{"formula": "Ba3H5", "sg": "#193", "case": "no spin", "xc": "r2SCAN", "E_f [eV per atom]": -0.6}
{"formula": "Sr2TiSiO6", "sg": "#11", "case": "no spin", "xc": "r2SCAN", "mass per unit volume [g/cm^3]": 4.50, "cohesive energy [eV per atom]": 6.27}
{"formula": "Cr2TiCN2(01-12) slab", "sg": "#164", "xc": "r2SCAN", "work function Φ [eV]": 3.7}
{"formula": "Zn2SnSiN4", "sg": "#33", "xc": "r²SCAN+rVV10", "E_f [eV per atom]": -0.6}
{"formula": "TaMnFe3Ge(11-22) slab", "sg": "#186", "xc": "r²SCAN+rVV10", "E_surf [J/m^2]": 2.6}
{"formula": "Re4OsC", "sg": "#25", "xc": "r2SCAN", "magnetization M [μ_B/atom]": 0.0}
{"formula": "Y2Ni2O5", "sg": "P21/m", "xc": "r²SCAN+U", "theoretical electronic band gap [eV]": 3.0}
{"formula": "ZrMn2Pd3(0001) slab", "sg": "#164", "xc": "r2SCAN", "work function Φ [eV]": 4.0}